DFT results

1. Al2TaNbO8 (Cm): PBE ΔHf -2.66 eV/atom
2. MgZnO2 (P3m1), (11-20) surface, 9.8 Å film: PET-OMAD-S (machine-learned potential) γ_surf 1.25 J m-2
3. Ge2InSbSe5 (P3m1), neutral Se vacancy (site 1 of 5), 36-atom cell: rev-vdW-DF2 calculated highest occupied to lowest unoccupied eigenvalue gap 0.000 eV
4. Zn₂PI (11-20) (P3m1), thickness t = 8.1 Å: HSE06@PBE conduction band minimum below the vacuum level 3.11 eV